Computed values

1. AlHI₂* → AlHI* + I* on Al/Cu-terminated θ-CuAl₂(101): rev-vdW-DF2 (remark: this method puts whole depositions too far uphill) reaction energy for separately adsorbed reactants and products -0.13 eV
2. a-SiO₂ surface at a coverage of 4.1 OH/nm², band of the antisymmetric C-H stretch of CH3 bonded to N (the lower in wavenumber of 2 such; 2 modes per cell) at the reacting site before the step (O)2Hf(NEtMe)2* + H2O → (O)2Hf(NEtMe)(OH)* + HNEtMe (earlier: Hf(NEtMe)4 binds at O-H and loses NEtMe as HNEtMe, then the grafted group loses NEtMe as HNEtMe to another O-H), 1.5 nm² surface cell: DFT (PBEsol) (remark: not checked against measurements; one small patch, and a learned potential made the glass) per-cell infrared absorption intensity for light polarized normal to the surface 4.0 km/mol
3. amorphous InGaZnO4 of low density (5.53 g/cm³), O atom (neighbours Ga at 1.91 Å (which has 5 O), Zn at 2.01 Å (4 O), Zn at 2.03 Å (4 O), Zn at 2.19 Å (5 O)), defect-free, quenched sample 5, 1 eV broadening, energy scale calibrated to ZnO's measured peak: r2SCAN with half a core hole (remark: such values missed their lab check; a learned potential made the glass) leading-edge position of the O K-edge XAS at σ_abs = 0.25 Mb 532.07 eV, center of mass of the O K-edge XAS spectrum between 528 and 548 eV 538.73 eV, O K-edge XANES peak energy (peak 1 of 5) 534.9 eV, position of the 2nd of 5 oxygen K-edge absorption peaks 537.0 eV, O K-edge XANES peak position (peak 3 of 5) 540.2 eV, energy of the 4th of 5 peaks in the oxygen K-edge X-ray absorption spectrum 544.7 eV
4. C-type yttrium sesquioxide, hafnium on the yttrium site (Hf_Y), 6-fold O-coordinated Y site, mean distance 2.28 Å, total magnetic moment 0 μB for q = +1 and 1 μB for q = 0, metastable configuration for q = +1: DD-r2SCAN (remark: from an extrapolated curve; such barriers missed their lab check, and real ones can be far lower) classical electron capture barrier at charge +1 from the configuration coordinate diagram 0.04 eV, non-radiative electron-capture barrier by Marcus theory, starting from charge state +1 0.04 eV
5. reaction Sc(N(CH3)2)* → Sc(CH3NCH2)* + H* on Sc/Si-terminated ScSi(010) (axes c < a < b): harmonic transition-state theory on optB88-vdW//rev-vdW-DF2 (remark: the same calculation in rev-vdW-DF2 missed its lab check on barriers; the barrier may be too low, as DFT didn't follow the whole path) log10(k_f/s⁻¹) at 200 °C 7.4, log10(k_f/s⁻¹) at 300 °C 8.4, log10(k_f/s⁻¹) at 400 °C 9.0, base-10 logarithm of the per-site reverse rate constant in s⁻¹ at 300 °C and unit coverages 3.5
6. a-InGaZnO (In:Ga:Zn = 1:1:2), O atom (neighbours Ga at 1.85 Å (which has 4 O), Zn at 1.92 Å (5 O), In at 2.04 Å (5 O); 3.28 Å from the defect) at an O vacancy (charge 0; the missing O was bonded to 1 In, 1 Ga and 2 Zn; nearest metals Ga at 1.6 Å, In at 1.6 Å, Zn at 2.7 Å, Zn at 2.9 Å and Ga at 3.1 Å), 1 eV broadening, energies calibrated against the measured ZnO peak: r2SCAN with half a core hole (remark: such values missed their lab check; a learned potential made the glass) leading-edge position of the O K-edge XAS at σ_abs = 0.25 Mb 531.49 eV, center of mass of the O K-edge XAS spectrum between 528 and 548 eV 539.08 eV, O K-edge XANES peak energy (peak 1 of 4) 532.9 eV, position of the 2nd of 4 oxygen K-edge absorption peaks 537.5 eV, O K-edge XANES peak position (peak 3 of 4) 541.2 eV, energy of the 4th of 4 peaks in the oxygen K-edge X-ray absorption spectrum 545.5 eV
7. bare tetragonal SrTiO3(001), SrO-ended, ordered monolayer of the thiol C8H18S (R-SH → RS* + H*, R = octyl, H* on a surface anion), 4.95 molecules per nm², 3 per cell: rev-vdW-DF2 (remark: this kind of calculation missed its lab check; such tilts were far too large; protons moved, so the layer isn't quite the equation's product) mean chain tilt from the substrate normal 31.3 degrees
8. single tantalum adatom at the B-type step edge, with its triangular microfacet, on rhenium (0001): r2SCAN+rVV10 total-energy difference, adatom at the base of the step minus adatom on the terrace -1.085 eV
9. hafnon (hafnium(IV) silicate), aluminum on the silicon site paired with hydrogen at an interstitial site (Al_Si–Hᵢ), charge +1, spin 1/2, about C1 symmetry, nucleus: O with 1 Si at 1.64 Å and 2 Hf at 2.17 to 2.31 Å, 2.77 Å from the atom with the most spin: hybrid DFT (HSE06) isotropic ¹⁷O HFCC -4.34 MHz, ¹⁷O dipolar hyperfine coupling T (A∥ = a_iso + 2T) -4.39 MHz, C_Q(¹⁷O) -2.38 MHz, asymmetry of the EFG tensor 0.37, atomic spin population (Voronoi partitioning) 0.023 electrons, s-orbital spin population in the atom's PAW sphere 0.001 electrons
10. loss of one F atom from adsorbed CF₄ to the Co(0001) surface, leaving CF₃* and F*: optB88-vdW//rev-vdW-DF2 (remark: not checked against measurements) reaction energy for separately adsorbed reactants and products -0.57 eV
11. ZnTe (F-43m) with P on 6.25% of the Te sites (1.1×10²¹ cm⁻³), periodic array of neutral dopants, at the undoped r2SCAN+rVV10 lattice, no spin-orbit coupling: LAK on r2SCAN geometries (remark: not checked against measurements) penetration of the Fermi level into the valence band of the impurity-free host with as many holes in a uniform negative background 0.251 eV
12. zinc telluride, zinc-site vacancy (V_Zn), net magnetization 0 μB (q = 0), 1 μB (q = -1): HISS + one-dimensional multiphonon theory with HSE06 coupling (remark: the spin is unsure; one vibration describes it poorly; other routes probably dominate; such values missed their lab check badly, and real capture can be far faster) direct multiphonon electron capture cross-section at 300 K, charge state 0 7.7e-20 cm²
13. hydroxylated (001) face of monoclinic-phase HfO₂ bearing 7.6 bridging OH groups per square nanometer, F atom (bonded to 2 Hf of the surface) of reacted NF3 (split into NO (with O from the slab, on O) and 3 × F (on Hf)), surface coverage 0.95 nm⁻²: r2SCAN ΔSCF on r2SCAN+rVV10 geometries (remark: its lab check passed, but had no case like this; other products may be lower) E_B(F 1s) (adsorbate-free surface E_vac = 0, calibrated to one experimental line) 689.91 eV
14. the reaction Mo(NH3)(CO)5* → Mo(CO)5* + NH3* on Mo/N-terminated β-Mo2N(001): harmonic transition-state theory on rev-vdW-DF2 (remark: this method missed its lab check on barriers; the program warned about an electronic state; only an estimate, as no saddle converged; further bonds break past the saddle) base-10 logarithm of the per-site reverse rate constant in s⁻¹ at 300 °C and unit coverages -4.1
15. amorphous HfO₂/amorphous SiO₂ stack sandwiched between TiN(001) electrodes with 1.7 additional oxygen atoms/nm², O atom (bonded to 3 Hf at 2.07 to 2.45 Å and 1 Ti at 2.10 Å; 3.3 Å from the defect's centre; 2.0 Å into the amorphous HfO2 from the electrode's outer plane) at interstitial H (4.0 Å into the amorphous HfO2 from the electrode's outer plane) in a stack: LAK ΔSCF on r2SCAN geometries (remark: atoms' shifts narrowly missed their lab check; one small model of the interface; the stack has a lower, rebuilt form; includes a wider rearrangement of the stack) change in the same atom's O 1s binding energy on introducing the defect -0.35 eV
16. O vacancy near the SiO₂/polar-Al₀.₂₅Ga₀.₇₅N interfaces, d = 1.0 Å into a-SiO₂ from the metal-polar (0001) Al₀.₂₅Ga₀.₇₅N interface (#1), site coordinated by 1 Al and 1 Si: HISS (remark: one site in one model; the same calculation in HSE06 missed its lab check) (0/-2) charge transition level above the VBM of Al₀.₂₅Ga₀.₇₅N 4.47 eV
17. clean (001) face of TiSi₂ in the C54 structure, surface Ti atom (bonded to 8 Si, and to Cl and Al of the adsorbate; 0.1 Å above the adsorbate-free surface's top heavy atom) beside reacted AlMeCl2 (inserted into a surface bond), surface coverage 0.64 nm⁻²: r2SCAN on r2SCAN+rVV10 geometries (remark: the thin slab distorts; the surface is metastable, as it has a lower form; other products may be lower) ground-state q_Bader(Ti) 1.34 e, final-state Bader charge of Ti, including the core-hole charge 0.94 e
18. Si₃H₈* dissociation to SiH₃SiHSiH₃* + H* on the (101̄2) face of Si-terminated NbSi₂ carrying 7.8 CH₃ per nm², supercell area of 1.53 nm²: rev-vdW-DF2 (remark: this method missed its lab check on clean surfaces' barriers; the barrier may be too high, as the path starts above the reactants' lowest state; the surface itself rearranges; the layer rearranges into a higher form than its reference, and a lower one may exist; may include a further rebuilding of the surface; it binds differently on the clean surface) TS energy shift, covered minus clean surface, gas-referenced 2.36 eV
19. 2D NbOI₂ (monolayer, NbOI₂ prototype), -1% equibiaxial strain, relaxation seeded with a polar structure: DFT (r2SCAN) (remark: not checked against measurements) metal-oxygen chain-axis lattice constant 3.876 Å, lattice vector length along the halogen-bridged axis 7.474 Å, thickness between the outermost atomic planes 4.61 Å, dimerization of the metal atoms, long minus short metal–metal separation across the halogen bridges 1.264 Å, 2D in-plane polarization P_in 96 pC/m, metal-ion effective charge averaged over its polar off-centering 9.8 e
20. ligand-exchange pathway from NiCl₂ + Al(C₂H₅)₃ to Ni(C₂H₅)Cl + Al(C₂H₅)₂Cl in the gas phase: ωB97X-D3(BJ) entropy change at 298 K and 1 bar from the separated reactants to the singlet activated complex of step 2 of 2 -186.4 J/(mol K), ZPE correction to the TS enthalpy relative to the isolated reactants (singlet surface, step 2 of 2) 9.0 kJ mol⁻¹
21. indium monophosphide, phosphorus-on-indium antisite paired with hydrogen at an interstitial site (P_In–Hᵢ), charge +1, C3v symmetry, local vibrational mode: the 9th highest of 9 found about its light atoms, 2-fold degenerate, in a phonon gap: DFT (r2SCAN) (remark: further local modes may be missing) fractional contribution of a nearby indium atom to the kinetic energy of the mode (3rd highest of 4 such contributions) 0.04, modal KE fraction (nearby In, 4th highest value of 4) 0.04
22. cubic boron monoarsenide, beryllium at an interstitial site (Beᵢ), at the global minimum of its migration energy profile: hybrid DFT (HSE06) (remark: not checked against measurements) one third of the trace of the isotropic elastic dipole tensor, Tr(P)/3, in the +2 charge state with the Fermi energy at the valence-band edge (positive if the defect expands the lattice) 6.2 eV
23. gaseous MoO(CH3CH2O)Cl3: ωB97X-D3(BJ) electric dipole moment 4.28 D
24. CH₃CHCH₂N(CH₃)CH₃ adsorbate on Ni₂Al₃(101̄1), Al-terminated: optB88-vdW//rev-vdW-DF2 (remark: the same calculation in rev-vdW-DF2 missed its lab check) energy of formation from CH₄(g), NH₃(g) and H₂(g) 2.35 eV
25. reaction MoCp2Cl2* → Mo(cyclo[CCHCHCHCH])CpCl2* + H* on Mo(110) precovered with 14.3 Zn per nm², supercell area of 1.75 nm²: r2SCAN+rVV10//rev-vdW-DF2 (remark: the same calculation in rev-vdW-DF2 missed its lab check on clean surfaces' barriers; the barrier may be too high, as the path starts above the reactants' lowest state) reaction barrier measured from the adsorbed reactant 1.08 eV, E_a,app (from the gas-phase reactant) -0.43 eV
26. (Ca, Nb)-codoped w-GaN with Ca on 33.3% and Nb on 16.7% of cation sites, zero stress, single Ga₂₄Ca₁₆Nb₈N₄₈ SQS, homogeneous polarization switching via the nonpolar h-BN-like phase: DFT-LDA (remark: the same calculation in r2SCAN+rVV10 missed its lab check; real films switch at far lower fields) intrinsic switching field from the maximum slope of the energy path, forward 11.4 MV/cm, homogeneous-switching coercive field from the path's steepest slope, backward 13.1 MV/cm
27. diamond(111) that is otherwise H-covered, reaction CH3* + H* → CH4(g) (recombinative desorption) at two neighbouring top atoms (C-CH3 and C-H), cell area 0.88 nm²: rev-vdW-DF2//r2SCAN+rVV10 (remark: not checked against measurements) reaction energy ΔE with the products at infinite separation 3.36 eV
28. P3̅m1 HfS₂ with V at 6.2×10²⁰ cm⁻³ on 4.17% of Hf sites, bulk layered structure, periodically repeated neutral impurities, r2SCAN+rVV10 lattice of the pure host, spin-orbit coupling not included: r2SCAN on r2SCAN+rVV10 geometries (remark: not checked against measurements) theoretical forbidden energy gap of the dopant-free host 1.388 eV
29. zinc-blende ZnS(110) surface at a H₂S coverage of one per top Zn, with one third of the H₂S present as SH + H, reaction S-H* + SiH3(NiPr2) → S-SiH3* + HNiPr2 (first ligand exchange), 1.22 nm² supercell: RPBE//r2SCAN+rVV10 (remark: r2SCAN+rVV10 missed its lab check on barriers; a barrierless path may exist; a lower path may exist; the reference surface relaxed to a lower form) barrier height referenced to the adsorbed state 0.49 eV, transition state energy with respect to the isolated reactants 0.89 eV, reverse activation energy from the adsorbed products 0.31 eV
30. InAs (F-43m) with Tl on 1.56% of the In sites (2.8×10²⁰ cm⁻³), periodic array of neutral dopants, at the undoped r2SCAN+rVV10 lattice, no spin-orbit coupling: TASK on r2SCAN geometries (remark: not checked against measurements) root-mean-square matrix element for electron scattering by dopants, multiplied by the cell volume, at wavevector transfer 0.45 Å⁻¹ and 1.25 eV from the band edge 100 eV Å³
31. cassiterite (tin(IV) oxide), fluorine on the oxygen site paired with indium on the tin site (F_O–In_Sn), lowest-energy configuration for each charge state: hybrid DFT (HSE06) (remark: not checked against measurements) P_min (q = 0), lowest principal value of the elastic dipole tensor P_ij (P > 0 for expansion) 2.5 eV, intermediate principal elastic dipole component, charge 0 (sign convention: positive = expansive) 7.3 eV, largest eigenvalue of the defect force-dipole tensor at charge 0 (positive when the defect expands the lattice) 8.9 eV
32. zirconium(IV) oxide (Pca2₁, No. 29), polar orthorhombic phase (b < c < a), tension in the [001] direction, other stresses zero: DFT (r2SCAN) (remark: on a k-mesh that may miss the band edges) theoretical bandgap under a tensile strain of 0% 4.39 eV, theoretical bandgap under a tensile strain of 1% 4.35 eV, theoretical bandgap under a tensile strain of 2.5% 4.28 eV, theoretical bandgap under a tensile strain of 5% 4.09 eV, theoretical bandgap under a tensile strain of 6.2% 3.98 eV, theoretical bandgap under a tensile strain of 7.5% 3.85 eV